We ran r²SCAN on Al₂GaScInN₅ [Cm] and found that its highest phonon frequency at q = 0 for the cell used in the calculation is 743.0 cm⁻¹ and its alloy formation enthalpy from the Imm2 parent compounds InGa₂Al₂N₅ and InSc₂Al₂N₅ is 12.68 meV/atom.
We ran r²SCAN on sodium nitride (NaN₃) [C2/m] and found that its highest phonon frequency at q = 0 for the cell used in the calculation is 2190 cm⁻¹.
When barium lanthanum sodium sulfide (BaLaNaS₃) [Cmcm] is calculated with HSE, the highest phonon frequency at q = 0 for the cell used in the calculation is 303.3 cm⁻¹.
When AlGaIn₂Sb₂As₂ [P1] is calculated with HSE, the highest phonon frequency at q = 0 for the cell used in the calculation is 341.0 cm⁻¹ and the alloy formation enthalpy from the I-4 parent compounds In₂GaAlAs₄ and In₂GaAlSb₄ is 14.50 meV/atom.
When AlWSeS₃ [Amm2] is calculated with GGA-PBEsol, the highest phonon frequency at q = 0 for the cell used in the calculation is 437.3 cm⁻¹.
When Si4SnGe3 [P1] is calculated with GFN1-xTB (tight binding), the highest phonon frequency at q = 0 for the cell used in the calculation is 455.2 cm⁻¹ and the alloy formation enthalpy from the C2/c parent compounds SiGe and SiSn is -71.08 meV/atom.
When ZrRb₂ClI₃Br₂ [Cm] is calculated with PET-MAD-S 1.6 (machine-learned potential), the highest phonon frequency at q = 0 for the cell used in the calculation is 299.4 cm⁻¹.
We ran GGA-PBEsol on rubidium magnesium hydride (RbMgH₃) [R-3m] and found that its highest phonon frequency at q = 0 for the cell used in the calculation is 1360 cm⁻¹.
We ran r2SCAN+D3(BJ) on Ta3Nb3S4 [Amm2] and found that its highest phonon frequency at q = 0 for the cell used in the calculation is 335.8 cm⁻¹ and its alloy formation enthalpy from the I4/mmm parent compounds Nb₃S₂ and Ta₃S₂ is 12.16 meV/atom.
We ran PET-MAD-S 1.6 (machine-learned potential) on SnGeSi₆ [Pm] and found that its highest phonon frequency at q = 0 for the cell used in the calculation is 496.0 cm⁻¹ and its alloy formation enthalpy from the Pmm2 parent compounds GeSi₃ and SnSi₃ is 7.931 meV/atom.
We ran GGA-PBEsol on NaHF₂ [R-3m] and found that its highest phonon frequency at q = 0 for the cell used in the calculation is 1640 cm⁻¹.
We ran GFN1-xTB (tight binding) on AlGaIn₂P₂As₂ [Cm] and found that its highest phonon frequency at q = 0 for the cell used in the calculation is 416.4 cm⁻¹.
When AuLaO2 [P21/m] is calculated with MACE-MPA-0 (machine-learned potential), the highest phonon frequency at q = 0 for the cell used in the calculation is 589.4 cm⁻¹.
We ran SevenNet-l3i5 (machine-learned potential) on BiSbOSe2 [Cmc21] and found that its highest phonon frequency at q = 0 for the cell used in the calculation is 401.3 cm⁻¹.
When sodium silver titanium fluoride (NaAg₂TiF₇) [Cm] is calculated with r²SCAN, the highest phonon frequency at q = 0 for the cell used in the calculation is 548.8 cm⁻¹.
When CdZnAl3InO8 [Cm] is calculated with Hartree-Fock, the highest phonon frequency at q = 0 for the cell used in the calculation is 851.0 cm⁻¹ and the alloy formation enthalpy from the R3m parent compounds CdZnIn₄O₈ and CdZnAl₄O₈ is 63.10 meV/atom.
When BiPTe₂IBr [Pm] is calculated with r2SCAN+D3(BJ), the highest phonon frequency at q = 0 for the cell used in the calculation is 297.2 cm⁻¹ and the alloy formation enthalpy from the Pm parent compounds BiPTe₂I₂ and BiPTe₂Br₂ is 3.667 meV/atom.
When SnO2 [Pnma] is calculated with r²SCAN, the highest phonon frequency at q = 0 for the cell used in the calculation is 651.9 cm⁻¹.
We ran r²SCAN on Tl₂AlIr₃Mn₃Ta₃ [Imm2] and found that its highest phonon frequency at q = 0 for the cell used in the calculation is 332.6 cm⁻¹ and its alloy formation enthalpy from the F-43m parent compounds TaMnIrAl and TaMnIrTl is -0.831 meV/atom.
We ran PET-OMat-S (machine-learned potential) on CaMg2Pd2 [I4/mmm] and found that its highest phonon frequency at q = 0 for the cell used in the calculation is 313.9 cm⁻¹.
We ran r²SCAN on Hg2Cd4TeSSe4 [Cm] and found that its highest phonon frequency at q = 0 for the cell used in the calculation is 259.2 cm⁻¹ and its alloy formation enthalpy from the P3m1 parent compounds HgCd₂SSe₂ and HgCd₂TeSe₂ is 0.959 meV/atom.
When hafnium aluminum carbide (Hf₂AlC) [C2/m] is calculated with PET-OMat-S (machine-learned potential), the highest phonon frequency at q = 0 for the cell used in the calculation is 625.8 cm⁻¹.
When W2SeSO8 [Cm] is calculated with PET-OMAD-S (machine-learned potential), the highest phonon frequency at q = 0 for the cell used in the calculation is 947.7 cm⁻¹.
We ran r²SCAN on magnesium cadmium fluoride (Mg₃CdF₈) [Immm] and found that its highest phonon frequency at q = 0 for the cell used in the calculation is 534.1 cm⁻¹ and its alloy formation enthalpy from the P42/mnm parent compounds MgF₂ and CdF₂ is 26.25 meV/atom.
When hafnium zirconium nickel sulfide (HfZrNiS₄) [Cm] is calculated with HSE, the highest phonon frequency at q = 0 for the cell used in the calculation is 375.1 cm⁻¹ and the alloy formation enthalpy from the Cm parent compounds Zr₂NiS₄ and Hf₂NiS₄ is 1.733 meV/atom.
We ran r2SCAN+rVV10 on Pb₂Br₂ICl [Pm] and found that its highest phonon frequency at q = 0 for the cell used in the calculation is 158.7 cm⁻¹.
When Na₄K₂Rb₂Se₃S [I4mm] is calculated with r²SCAN, the highest phonon frequency at q = 0 for the cell used in the calculation is 225.4 cm⁻¹ and the alloy formation enthalpy from the P4mm parent compounds RbKNa₂Se₂ and RbKNa₂S₂ is 3.587 meV/atom.
We ran GGA-PBEsol on rubidium vanadium chloride (RbVCl₃) [P6₃/mmc] (remark: not the ground state; doubtful: the cells may be in different spin or electronic states, so their differences needn't come from the stated change) and found that its highest phonon frequency at q = 0 for the cell used in the calculation is 320.1 cm⁻¹.
We ran GGA-PBEsol on barium calcium antimonide (BaCaSb) [I4/mmm] and found that its highest phonon frequency at q = 0 for the cell used in the calculation is 217.3 cm⁻¹.
When NbMnAl₂ intermetallic [Imm2] is calculated with GGA-PBEsol, the highest phonon frequency at q = 0 for the cell used in the calculation is 400.2 cm⁻¹.
When Ca₃Mg₃La₄ intermetallic [P2/m] is calculated with PET-MAD-S 1.6 (machine-learned potential) (remark: doubtful: the cells may differ in a second way, such as a distortion that only some of them made, so their differences needn't come from the stated change), the highest phonon frequency at q = 0 for the cell used in the calculation is 199.1 cm⁻¹.
We ran r²SCAN on aluminum sulfide (Al₂S₃) [Cc] and found that its highest phonon frequency at q = 0 for the cell used in the calculation is 507.6 cm⁻¹.